Calculated properties

- InGaZnO4 (amorphous, low density, 4.75 g/cm³), Zn atom (bonded to 3 O at 1.87 to 1.95 Å), melt-quench model no. 4, without defects: DFT-r2SCAN (remark: such values missed their lab check; a learned potential made the glass) ⁶⁷Zn quadrupole coupling C_Q (eQV_zz/h) 48.4 MHz, ηQ 0.38